Au$_{2}$ZnAl$_{2}$ (space group Pmmn), (100) surface
functional: DFT-r2SCAN
surface energy γ: 1.08 J/m^2

Zr6FeTe2 (space group P-62m)
functional: r2SCAN, from the optical spectrum
plasma frequency of the Drude term: 2.68 eV

Sr$_{4}$IrO$_{6}$ (space group R$\bar{3}$c)
functional: DFT-r2SCAN
remark: the magnetic order is undecided
magnetic moment per atom: 0.09 Bohr magnetons per atom

SrPtZn (space group Pnma), (201) surface
functional: DFT-r2SCAN
E$_{vac}$ − E$_{F}$: 3.00 eV

SrCa4O5 (space group C2/m)
functional: r2SCANh
calculated min. direct gap: 5.24 eV
calculated energy gap including spin-orbit interaction: 4.93 eV
density ρ: 3.78 g/cm³
E$_{hull}$ (compound itself excluded from the hull): 20 meV atom⁻¹

LiEr$_{6}$S$_{8}$ (space group Fm$\bar{3}$m)
functional: DFT-PBEsol
ρ(300 K): 20.0 μΩ·cm

Ba$_{3}$AlSbO$_{7}$ (space group I4mm)
functional: DFT-HSE06
calculated min. direct gap: 3.39 eV
density ρ: 6.37 g/cm³
E$_{hull}$ (compound itself excluded from the hull): 76 meV atom⁻¹

Mg(N$_{3}$)$_{2}$ (space group Fddd), (001) surface
functional: DFT-r2SCAN
surface energy γ: 0.04 J/m^2

Sc3SiC3 (space group Cmcm)
functional: DFT-r2SCAN
magnetic moment per atom: 0.00 Bohr magnetons per atom

Dy$_{3}$TlS (space group Pnma), (102) surface
functional: r2SCAN+rVV10
surface energy γ: 1.32 J/m^2

ZnSiSb2 (space group I-42d), (110) surface
functional: r2SCAN+rVV10
surface energy γ: 0.75 J/m^2

ZnGaAsS (space group R3m)
functional: perturbation theory (r2SCAN)
electronic relative permittivity ε$_{el}$ provided to AMSET: 7.9

CuGaTeS (space group I2$_{1}$2$_{1}$2$_{1}$)
functional: HSEsol, of the electrons alone, at long wavelengths
optical birefringence: 0.018
index of refraction: 2.847

Hg$_{3}$BeSe$_{4}$ (space group P$\bar{4}$3m)
functional: DFT-r2SCAN
E$_{f}$: -0.39 eV/atom

PbSb2O6-type SrSb2O6 (space group P-31m)
functional: DFT-r2SCAN
phononic thermal conductivity κ$_{ph}$ parallel to the crystallographic a axis at 300 K from the BTE at the r2SCAN level: 13.03 W m-1 K-1
lattice thermal conductivity along the b axis at 300 K (BTE, r2SCAN): 13.03 W m-1 K-1
c-axis phonon thermal conductivity κ$_{ph}$ at T = 300 K (Boltzmann transport equation, r²SCAN meta-GGA): 4.90 W m-1 K-1
phonon mean free path at 50% cumulative lattice thermal conductivity at 300 K (BTE, r2SCAN): 37.3 nm
isotopically pure average lattice thermal conductivity at 300 K (r2SCAN, BTE): 10.38 W m-1 K-1
τ$_{4ph}$⁻¹/τ$_{tot}$⁻¹ for heat-carrying modes (r2SCAN-BTE, T = 300 K): 4.6 %

HfIrAl5 (space group P4/mmm), (113) surface
functional: DFT-r2SCAN
E$_{vac}$ − E$_{F}$: 4.36 eV